{"formula": "TaTiAl", "sg": "P4/nmm, no. 129", "xc": "HSE", "density of states within about 0.2 eV of the Fermi energy [states/eV per atom]": 0.739}
{"formula": "BaPdTe2", "sg": "I-4m2", "xc": "HSE", "density of states within about 0.2 eV of the Fermi energy [states/eV per atom]": 0.283, "mean carrier speed at the Fermi energy [10⁵ m/s]": 5.359}
{"formula": "Cu₂Pt", "sg": "Cmcm, no. 63", "xc": "WC", "density of states within about 0.2 eV of the Fermi energy [states/eV per atom]": 0.373}
{"formula": "NiYNS", "sg": "R-3m, no. 166", "xc": "HSE06+D3(BJ)", "density of states within about 0.2 eV of the Fermi energy [states/eV per atom]": 0.232}
{"formula": "ZnTi₂Ge₃", "sg": "Amm2, no. 38", "case": "+1% isotropic strain within the (100) plane", "xc": "TASK", "density of states within about 0.2 eV of the Fermi energy [states/eV per atom]": 0.442}
{"formula": "Al₃Pt₂W₂Ti", "sg": "P4mm, no. 99", "xc": "GGA-PBEsol", "density of states within about 0.2 eV of the Fermi energy [states/eV per atom]": 0.502, "G_Hill [GPa]": 63.52, "polycrystalline Young's modulus (Hill) [GPa]": 171.8, "elastic constant C11 [GPa]": 217.1, "elastic constant C12 [GPa]": 177.8, "elastic constant C13 [GPa]": 158.1}
{"formula": "AuAgIr₂Y₄C₂", "sg": "I4/mmm, no. 139", "xc": "TPSS", "density of states within about 0.2 eV of the Fermi energy [states/eV per atom]": 0.319}
{"formula": "ordered MoTa₀.₅Nb₀.₅C₂", "sg": "Pmm2, no. 25", "xc": "HSE", "density of states within about 0.2 eV of the Fermi energy [states/eV per atom]": 0.398}
{"formula": "ordered Hf₀.₅Ti₀.₅TaN", "sg": "Pm, no. 6", "xc": "r2SCAN+SOC", "density of states within about 0.2 eV of the Fermi energy [states/eV per atom]": 0.279}
{"formula": "Hf3SSe2Te3", "sg": "P3m1", "case": "-1.5% biaxial strain in the (0001) plane", "xc": "optB86b-vdW", "density of states within about 0.2 eV of the Fermi energy [states/eV per atom]": 0.240}
{"formula": "NiCoZr₂", "sg": "P2₁/m, no. 11", "xc": "r²SCAN", "density of states within about 0.2 eV of the Fermi energy [states/eV per atom]": 0.818}
{"formula": "Ti₃C₂", "sg": "P-3m1, no. 164", "case": "using the Zr₃C₂ cell parameters", "xc": "r²SCAN", "remark": "doubtful: a control may not isolate what it is meant to, or may not be quite as described", "density of states within about 0.2 eV of the Fermi energy [states/eV per atom]": 0.626, "isotropically averaged Drude plasma energy [eV]": 2.785, "unscreened plasma energy in the basal plane [eV]": 3.110, "c-axis unscreened plasma energy [eV]": 1.981, "directionally averaged resistivity–mean free path product [10⁻¹⁶ Ω m²]": 19.68, "bulk resistivity × MFP, basal plane [10⁻¹⁶ Ω m²]": 15.52}